SevenNet-0 (machine-learned potential) predicts that substitutional Sn on the Ga site (Sn_Ga) in CuGaTi2O6 (#146) (1/4 substitution) has an energy of substitution of 1.34 eV.
PET-OMat-S (machine-learned potential) gives substitutional Mg on the Cd site (Mg_Cd) in Li2CdPb (#225) (1/8 substitution) an energy of substitution of 0.03 eV.
DFT (PBE) predicts that substitutional Bi on the S site (Bi_S) in ordered Ag2S0.5Se0.5 (#38) (1/4 substitution) has an energy of substitution of 1.25 eV.
DFT (LDA) gives substitutional As on the S site (As_S) in Na4CaCS (#187) (1/4 substitution) (remark: doubtful: it includes the strain energy of another functional's geometry) an energy of substitution of 2.41 eV.
DFT (PBEsol) predicts that Y substituting for Ta in a sheet of TaSnS4 (1 in 6) (remark: doubtful) has an energy of substitution of -2.12 eV.
DFT (PBEsol) predicts that substitutional Ge on the As site (Ge_As) in ordered Ga0.5Al0.5As0.5Sb0.5 (#160) (biaxially strained by +2% in the ordered crystal's own (0001) plane, 1 out of 7) (remark: doubtful: it includes the strain energy of another functional's geometry) has an energy of substitution of 1.22 eV.
PET-OMat-S (machine-learned potential) gives substitutional Hf on the Zr site (Hf_Zr) in Co2ZrSi2 (#139) (1/5 substitution) an energy of substitution of 0.24 eV.
DFT (LDA) gives Cu substituting for Al in TaAl3 (Pm-3m) (1 in 24) (remark: doubtful: it includes the strain energy of another functional's geometry) an energy of substitution of -0.45 eV.
DFT (PBEsol) predicts that substitutional K on the Cs site (K_Cs) in ordered Cs0.25Rb0.75 (#225) (1/8 substitution) has an energy of substitution of 0.05 eV.
rev-vdW-DF2 gives Bi substituting for Te in TaMoSe2Te2 (P-6m2) (1 in 8) an energy of substitution of 1.21 eV.
PET-OMat-S (machine-learned potential) gives Ge substituting for Si (site 4 of 8) in WMoSi4 (P2) (1 in 24) an energy of substitution of 0.77 eV.
r2SCAN+D3(BJ) predicts that substitutional In on the Mo site (In_Mo) in ordered W0.5Mo0.5S2 (#187) (1/4 substitution) has an energy of substitution of 5.47 eV.
DFT (PBEsol) gives substitutional Se on the Sb site (Se_Sb) (next to 4 Ga) in In3Ga3As4Sb2 (#156) (1/6 substitution) (remark: doubtful) an energy of substitution of -0.24 eV.
SCAN predicts that substitutional vanadium on the Hf site (site 1 of 2) in ordered Hf0.75Zr0.25O2 (#25) (1/6 substitution) (remark: doubtful: it includes the strain energy of another functional's geometry) has an energy of substitution of 3.97 eV.
DFT (PBEsol) predicts that substitutional S on the As site (S_As) (next to 3 Ga and 1 In) in ordered In0.2Ga0.4Al0.4As (#8) (1/15 substitution) has an energy of substitution of 0.32 eV.
r2SCAN+D3(BJ) gives Br substituting for S in Sb2SSeTe (R3m) (under -1.5% of biaxial strain in the (0001) plane, 1 in 7) (remark: doubtful: it includes the strain energy of another functional's geometry) an energy of substitution of 0.64 eV.
SevenNet-l3i5 (machine-learned potential) predicts that substitutional Sb on the Nb site (Sb_Nb) (next to 2 C and 4 N) in Nb2WCN2 (#38) (1/10 substitution) has an energy of substitution of 4.62 eV.
AM05 gives substitutional Cr on the Ni site (Cr_Ni) in Ruddlesden–Popper potassium tetrafluoronickelate (1/4 substitution) (remark: doubtful: it includes the strain energy of another functional's geometry) an energy of substitution of -2.02 eV.
DFT (PBEsol) predicts that substitutional Ag on the Pb site (Ag_Pb) (site 1 of 3) in PbGe (#156) (1/12 substitution) has an energy of substitution of 0.50 eV.
DFT (LDA) predicts that a substitutional Zn dopant (Zn_P) in a sheet of elemental phosphorus (1/32 substitution) (remark: doubtful: it includes the strain energy of another functional's geometry) has an energy of substitution of 1.30 eV.
DFT (PBEsol) predicts that Cd substituting for Al in NbWAlC (P63mc) (1 in 8) has an energy of substitution of 0.94 eV.
PET-OMat-S (machine-learned potential) gives substitutional Al on the Ge site (Al_Ge) (site 5 of 7) in ordered Si0.125Ge0.875 (#156) (1/28 substitution) an energy of substitution of 0.28 eV.
DFT (PBE) gives substitutional P on the Si site (P_Si) (site 2 of 2) in ordered Ge0.75Si0.25 (#156) (1/8 substitution) (remark: doubtful: it includes the strain energy of another functional's geometry) an energy of substitution of 0.28 eV.
LAK gives substitutional As on the Se site (As_Se) (site 2 of 3) in SnSSe (#156) (1/12 substitution) (remark: doubtful: it includes the strain energy of another functional's geometry) an energy of substitution of 1.81 eV.
DFT (PBE) predicts that substitutional Zn on the Al site (Zn_Al) (next to 2 As and 2 P) in ordered Al0.5In0.25Ga0.25P0.75As0.25 (#8) (1/12 substitution) (remark: doubtful) has an energy of substitution of 1.28 eV.
DFT (PBEsol) predicts that substitutional N on the O site (N_O) (next to 2 Ti) in Ba2NbTiO6 (#123) (1/24 substitution) has an energy of substitution of 3.42 eV.
DFT (PBE) predicts that substitutional N on the C site (N_C) (site 4 of 4) in ordered Ge0.5SiSn0.5C (#156) (1/12 substitution) has an energy of substitution of -0.14 eV.
SevenNet-0 (machine-learned potential) gives substitutional Eu on the Ba site (Eu_Ba) in Ba2YCu3O8 (#123) (1/4 substitution) an energy of substitution of -1.33 eV.
SevenNet-0 (machine-learned potential) predicts that substitutional O on the C site (O_C) (next to 2 Hf and 4 Ta) in HfTaC2 (#123) (1/16 substitution) has an energy of substitution of -2.88 eV.
DFT (r2SCAN) gives Hf substituting for Y in YB6 (Pm-3m) (1 in 8) (remark: doubtful: it includes the strain energy of another functional's geometry) an energy of substitution of 2.98 eV.
DFT (PBEsol) gives As substituting for C (site 5 of 5) in TaSi4C5 (P3m1) (1 in 20) an energy of substitution of 2.54 eV.
DFT (PBE) predicts that substitutional Bi on the Ge site (Bi_Ge) in ordered Si0.5Ge0.125Sn0.375 (#8) (1/4 substitution) has an energy of substitution of 0.88 eV.